Crystal, System, Method, Mean atomic volume [Å3/atom]
L21 HfPd2Sn, (001)-plane biaxial strain: -1.6%, PBEsol, 17